Computed values

formula, space group, method, V/N [A^3/atom]
Ga2PAs, P3m1, HISS, 21
BSe (boron monoselenide), Fmm2, r²SCAN+D3(BJ), 16